Ga3 In2 Mg4 (C2/m, No. 12) by r2SCAN → In 5s partial density of states at the Fermi level per eV per In atom 0.12, In 5p partial density of states at the Fermi level per eV per In atom 0.38, Ga 4s partial density of states at the Fermi level per eV per Ga atom 0.12, Ga 4p partial density of states at the Fermi level per eV per Ga atom 0.42